First-principles data

[RPBE//rev-vdW-DF2] loss of one H atom from adsorbed Hf(NH)Br3 to the Hf/N-terminated HfN(100) surface, leaving HfNBr3* and H* (remark: this method puts whole depositions too far uphill): reaction energy (each species adsorbed separately) = 0.24 eV
[rev-vdW-DF2] elementary step Ir(CH3C(O)CHC(CH2)O)(acac)2* -> Ir(acac)2* + CH3C(O)CHC(CH2)O* over Ir(100), acac: acetylacetonate (remark: this method puts whole depositions too far uphill): reaction energy (each species adsorbed separately) = -1.23 eV
[RPBE//r2SCAN+rVV10] clean GaN(0001) with a 2×2 Ga-adatom reconstruction, reaction Zn(C2H5)2(g) → ZnC2H5* + C2H5* (dissociative adsorption; ZnC2H5 goes to the Ga rest atom and C2H5 to the Ga adatom) at an adatom and the nearest rest atom (bare Ga and bare Ga), 1.05 nm² cell (remark: not checked against measurements; one fragment hasn't reached its own site; other bonds change too): reaction energy (from the separated reactants to the product) = -0.54 eV
[RPBE//rev-vdW-DF2] SiI3CH3(ads) → SiI2CH3(ads) + I(ads) on C54-TiSi2(131) (Si/Ti termination, a < b < c) (remark: not checked against measurements; an adsorbate has partly split): reaction energy (each species adsorbed separately) = -1.43 eV
[RPBE//rev-vdW-DF2] reaction Co(iPr-dad)2* → Co(iPr-dad)* + iPr-dad* on Co/Si-terminated CoSi(100) precovered with 15.4 Si per nm², 1.56 nm² cell, iPr-dad: 1,4-diisopropyl-1,4-diazabutadiene (remark: this method puts whole depositions too far uphill; the surface itself rearranges; an adsorbed state may be short-lived; the layer rearranges into a higher form than its reference, and a lower one may exist; the layer is metastable): reaction energy (each species adsorbed separately) = -2.60 eV
[optB88-vdW//rev-vdW-DF2] loss of one H atom from adsorbed CH3CH2I to the Rh(111) surface, leaving CH3CHI* and H*, at a chlorine precoverage of 6.0 atoms per nm², 1.01 nm² cell (remark: not checked against measurements): reaction energy (each species adsorbed separately) = 0.39 eV
[RPBE//r2SCAN+rVV10] hydrogen-passivated Ge(100)-2×1 surface with one hydrogen atom on each dimer atom, etch step (*Ge)2GeCl2 → the surface without it + GeCl2(g) (GeCl2 leaving; once the site has reacted with 1 HCl), 1.28 nm² cell (remark: r2SCAN+rVV10 missed its lab check on desorption): reaction energy (to the separated products) = 0.84 eV, desorption energy of the gaseous product = -0.27 eV
[rev-vdW-DF2] loss of one I atom from adsorbed SiF2I to the Si/Ti-terminated Ti5Si3(0001) surface, leaving SiF2* and I* (remark: not checked against measurements; the program warned about an electronic state): reaction energy (each species adsorbed separately) = -1.37 eV